Computed values

Crystal & Space group & System & Theory & Result \\
\hline
cubic Li-Cd-Pt-Sn compound LiCdPtSn & F$\bar{4}$3m, cubic & - & DFT-PBEsol & bulk modulus B$_0$ 100 GPa \\
tetragonal barium strontium vanadium oxide BaSr$_3$V$_4$O$_{12}$ & P4/mmm, tetragonal & - & PBE+U & volume 12.2 A^3/atom \\
tetragonal Co-Ni-Cu compound CoNi$_2$Cu & I$\bar{4}$m2, tetragonal & - & DFT-PBEsol & magnetic moment per atom 0.69 Bohr magnetons per atom \\
HfZrAs$_2$I$_2$ & - & two-dimensional (2D) nanosheet & DFT (LDA) & electron affinity χ 4.00 eV \\